Calculated properties

With transition-state theory on optB88-vdW//r2SCAN+rVV10, we obtain for tris(cyclopentadienyl)lanthanum adsorbed on a full inhibitor layer of butanethiol (bound by BuSH + OH* → C4H9S* + H2O; 3.3 per nm²), less one molecule per cell, on amorphous HfO2 with 6.7 OH per nm² (1.19 nm² cell) (remark: not checked against measurements; one patch of a glass that a learned potential made; with estimated vibrations) an Arrhenius activation energy for molecular desorption (250 °C) of 1.68 eV, a log10 of the rate constant for non-dissociative desorption in s⁻¹ at 150 °C of -0.8, a log10 of the rate constant for non-dissociative desorption in s⁻¹ at 250 °C of 3.1 and a log10 of the rate constant for non-dissociative desorption in s⁻¹ at 350 °C of 5.6.

Calculations on dicarbonyl(cyclopentadienyl)(ethyl)ruthenium adsorbed on bare (100) face of TiN (surface cell area 1.16 nm²) with transition-state theory on r2SCAN+rVV10 (remark: not checked against measurements) yield an Arrhenius activation energy for molecular desorption (250 °C) of 1.73 eV, a log10 of the attempt frequency for molecular desorption in s⁻¹ at 250 °C of 19.5, a log10 of the rate constant for non-dissociative desorption in s⁻¹ at 150 °C of -1.1, a log10 of the rate constant for non-dissociative desorption in s⁻¹ at 250 °C of 2.9, a log10 of the rate constant for non-dissociative desorption in s⁻¹ at 350 °C of 5.5 and a log10 of the rate constant for non-dissociative desorption in s⁻¹ at 450 °C of 7.4.

With transition-state theory on ωB97M-V//r2SCAN+rVV10, we obtain for dicobalt hexacarbonyl tert-butylacetylene adsorbed on a full inhibitor layer of (dimethylamino)trimethylsilane (bound by SiMe3(NMe2) + H* → SiC3H9* + C2H7N; 0.7 per nm²) on methyl-functionalized amorphous SiO$_{2}$ (model of SiOCH) with 2.8 Si-CH$_{3}$/nm² and 1.4 OH/nm² (surface cell area 1.45 nm²) (remark: not checked against measurements; its electronic state is in doubt; one patch of a glass that a learned potential made; the slab may have a lower form; with estimated vibrations) an Arrhenius activation energy for molecular desorption (250 °C) of 0.78 eV, a log10 of the rate constant for non-dissociative desorption in s⁻¹ at 150 °C of 9.5, a log10 of the rate constant for non-dissociative desorption in s⁻¹ at 250 °C of 11.4 and a log10 of the rate constant for non-dissociative desorption in s⁻¹ at 350 °C of 12.5.

Calculations on MoF6 adsorbed on a full inhibitor layer of butylphosphonic acid (bound by BuPO3H2 → PC4H10O3* + ½ H2; 5.4 per nm²) on pristine W(110) (surface cell area 1.48 nm²) with transition-state theory on optB88-vdW//r2SCAN+rVV10 (remark: not checked against measurements; each molecule is taken to wait as the bound ion; the adsorbed precursor is ionized, so this holds only at about one per cell; with estimated vibrations) yield an Arrhenius activation energy for molecular desorption (400 °C) of 1.82 eV, a log10 of the rate constant for non-dissociative desorption in s⁻¹ at 250 °C of -2.3, a log10 of the rate constant for non-dissociative desorption in s⁻¹ at 400 °C of 1.7 and a log10 of the rate constant for non-dissociative desorption in s⁻¹ at 550 °C of 4.1.

Calculations on tetrakis(dimethylamido)hafnium adsorbed on a full inhibitor layer of 3-hexyne (bound by hexyne + H* → C6H11*; 2.7 per nm²), less one molecule per cell, on amorphous MoO3 with 4.1 OH per nm² (a model of molybdenum's native oxide) (1.46 nm² cell) with transition-state theory on HSE06-D3(BJ)//r2SCAN+rVV10 (remark: not checked against measurements; one patch of a glass that a learned potential made; with estimated vibrations) yield an Arrhenius activation energy for molecular desorption (250 °C) of 0.80 eV, a log10 of the rate constant for non-dissociative desorption in s⁻¹ at 150 °C of 9.5, a log10 of the rate constant for non-dissociative desorption in s⁻¹ at 250 °C of 11.4 and a log10 of the rate constant for non-dissociative desorption in s⁻¹ at 350 °C of 12.6.

Calculations on tris(tert-butoxy)(hydroxy)silane adsorbed on a full inhibitor layer of (dimethylamino)trimethylsilane (bound by SiMe3(NMe2) → SiC5H14N* + ½ H2; 2.0 per nm²), less one molecule per cell, on pristine Mo(110) (surface cell area 1.54 nm²) with transition-state theory on optB88-vdW//r2SCAN+rVV10 (remark: not checked against measurements; with estimated vibrations) yield an Arrhenius activation energy for molecular desorption (250 °C) of 1.53 eV, a log10 of the rate constant for non-dissociative desorption in s⁻¹ at 150 °C of 2.4, a log10 of the rate constant for non-dissociative desorption in s⁻¹ at 250 °C of 5.9 and a log10 of the rate constant for non-dissociative desorption in s⁻¹ at 350 °C of 8.2.

With transition-state theory on optB88-vdW//r2SCAN+rVV10, we obtain for methoxo(methyl)bis(methylcyclopentadienyl)hafnium adsorbed on ruthenium (0001) surface with an ordered (2×2) oxygen adlayer in hcp hollows at 1/4 monolayer coverage (surface cell area 1.01 nm²) (remark: not checked against measurements; crowded by its periodic images) an Arrhenius activation energy for molecular desorption (250 °C) of 1.49 eV, a log10 of the rate constant for non-dissociative desorption in s⁻¹ at 150 °C of 3.9, a log10 of the rate constant for non-dissociative desorption in s⁻¹ at 250 °C of 7.3, a log10 of the rate constant for non-dissociative desorption in s⁻¹ at 350 °C of 9.6 and a log10 of the rate constant for non-dissociative desorption in s⁻¹ at 450 °C of 11.2.

With transition-state theory on r2SCAN+rVV10, we obtain for tetrakis(dimethylamido)hafnium adsorbed on clean β-Mo$_{2}$N-type tetragonal W$_{2}$N(001) (surface cell area 1.46 nm²) (remark: not checked against measurements; the slab has a lower form) an Arrhenius activation energy for molecular desorption (250 °C) of 4.80 eV, a log10 of the attempt frequency for molecular desorption in s⁻¹ at 250 °C of 24.6, a log10 of the rate constant for non-dissociative desorption in s⁻¹ at 150 °C of -32.5, a log10 of the rate constant for non-dissociative desorption in s⁻¹ at 250 °C of -21.6, a log10 of the rate constant for non-dissociative desorption in s⁻¹ at 350 °C of -14.2 and a log10 of the rate constant for non-dissociative desorption in s⁻¹ at 450 °C of -8.9.

With transition-state theory on r2SCAN+rVV10, we obtain for (1-ethyl-1,4-cyclohexadiene)(ethylbenzene)ruthenium adsorbed on bare amorphous Al2O3 (1.11 nm² cell) (remark: crowded by its periodic images; includes a rearrangement of the surface; one patch of a glass that a learned potential made) an Arrhenius activation energy for molecular desorption (250 °C) of 1.63 eV, a log10 of the attempt frequency for molecular desorption in s⁻¹ at 250 °C of 18.9, a log10 of the rate constant for non-dissociative desorption in s⁻¹ at 150 °C of -0.6, a log10 of the rate constant for non-dissociative desorption in s⁻¹ at 250 °C of 3.2, a log10 of the rate constant for non-dissociative desorption in s⁻¹ at 350 °C of 5.7 and a log10 of the rate constant for non-dissociative desorption in s⁻¹ at 450 °C of 7.5.